Simulation summary

Within DFT (r2SCAN), a (100) slab of rock-salt niobium monocarbide is found to have a non-dissociative H2O adsorption energy with the r2SCAN functional of -0.58 eV. A (01-12) slab of Sr2NiRh3 [R-3m, #166] was studied in DFT (r2SCAN), where its non-dissociative H2O adsorption energy with the r2SCAN functional equals -0.94 eV. Within DFT (r2SCAN), a (100) slab of NbRuB3 [Cmcm, #63] is found to have a non-dissociative H2O adsorption energy with the r2SCAN functional of -0.93 eV. Within DFT (r2SCAN), a (20-1) slab of Hf3Te4 [C2/m, #12] is found to have a non-dissociative H2O adsorption energy with the r2SCAN functional of -0.71 eV. Within DFT (r2SCAN), the (101) surface of In5Bi3 [I4/mcm] is found to have a non-dissociative H2O adsorption energy with the r2SCAN functional of -0.26 eV. A (110) slab of Ti4Fe [I4/m, #87] was studied in DFT (r2SCAN), where its non-dissociative H2O adsorption energy with the r2SCAN functional equals -0.92 eV. A (11-2) slab of Mn3Ga4 [C2/m, #12] was studied in DFT (r2SCAN), where its non-dissociative H2O adsorption energy with the r2SCAN functional equals -0.64 eV. A (10-10) slab of NiSn [P6_3/mmc, #194] was studied in DFT (r2SCAN), where its non-dissociative H2O adsorption energy with the r2SCAN functional equals -0.26 eV.